Simulation summary

## O2 adsorbed on Ru(0001) precovered with 1.3 chd per nm², 1.59 nm² cell, chd: 1,3-cyclohexadiene
rev-vdW-DF2 results
remark: an adsorbed state may be short-lived; the search may have missed a lower arrangement of the layer
q_Bader(ads): -0.88 e
adsorption-induced work function change: 0.17 eV
wavenumber of the stiffest harmonic adsorbate mode: 628 cm-1

## CH3C on Al/Ir-terminated IrAl(110)
rev-vdW-DF2 results
q_Bader(ads): -0.32 e
ΔΦ_ads at an area of 1.02 nm² per adsorbate: -0.54 eV
wavenumber of the stiffest harmonic adsorbate mode: 3003 cm-1

## SiF4 adsorbed on germanium (100)-(2×1) terminated with one Cl per dimer atom, coverage 0.78 × 10¹⁴ cm⁻², molecular state
r2SCAN+rVV10 results
total Bader charge summed over the adsorbate atoms, net of nuclear charge: -0.04 e
vacuum level shift ΔE_vac due to adsorption: -0.01 eV

## CHOH(ads) on CH2CHCH2-precovered Rh(111) with a CH2CHCH2 areal density of 3.0 × 10^14 cm⁻², periodic surface cell of 1.01 square nanometres
rev-vdW-DF2 results
q_Bader(ads): -0.18 e
adsorption-induced work function change: 0.17 eV
wavenumber of the stiffest harmonic adsorbate mode: 3288 cm-1

## Mo(CH3NCH2)(N(CH3)2)3 adsorbed on Si-terminated tetragonal MoSi2(112)
rev-vdW-DF2 results
q_Bader(ads): -1.36 e
ΔΦ_ads at an area of 1.65 nm² per adsorbate: -1.30 eV
wavenumber of the stiffest harmonic adsorbate mode: 3047 cm-1

## SiH3 adsorbed on C49 TiSi2(021) with Si termination (a < c < b setting)
rev-vdW-DF2 results
q_Bader(ads): -0.12 e
ΔΦ_ads at an area of 1.36 nm² per adsorbate: -0.22 eV
wavenumber of the stiffest harmonic adsorbate mode: 2172 cm-1

## pyridine adsorbed on 4H-SiC(0001), with one H on each top Si atom, coverage 1.02 × 10¹⁴ cm⁻², molecular state
r2SCAN+rVV10 results
total Bader charge summed over the adsorbate atoms, net of nuclear charge: 0.00 e
vacuum level shift ΔE_vac due to adsorption: -0.10 eV

## O adatom on the Ir(111) surface with an initial CO areal density of 5.8 nm⁻², periodic surface cell of 1.03 square nanometres
rev-vdW-DF2 results
q_Bader(ads): -0.77 e
adsorption-induced work function change: 0.05 eV
wavenumber of the stiffest harmonic adsorbate mode: 497 cm-1

## SiF2CH3* on Mo(110)
rev-vdW-DF2 results
q_Bader(ads): -0.48 e
ΔΦ_ads at an area of 1.12 nm² per adsorbate: -0.23 eV
wavenumber of the stiffest harmonic adsorbate mode: 3035 cm-1

## CH3NCH on Si/Ti-terminated Ti5Si3(0001)
rev-vdW-DF2 results
remark: the program warned about an electronic state
q_Bader(ads): -1.52 e
ΔΦ_ads at an area of 1.44 nm² per adsorbate: -0.48 eV
wavenumber of the stiffest harmonic adsorbate mode: 3005 cm-1

## CH3I on the bare copper (111) surface, coverage 1.14 × 10¹⁴ cm⁻², molecular state
r2SCAN+rVV10 results
total Bader charge summed over the adsorbate atoms, net of nuclear charge: 0.10 e
work function change upon adsorption: -1.05 eV

## CCO adsorbed on Pt(111)
rev-vdW-DF2 results
q_Bader(ads): -0.15 e
ΔΦ_ads at an area of 1.29 nm² per adsorbate: -0.17 eV
wavenumber of the stiffest harmonic adsorbate mode: 2081 cm-1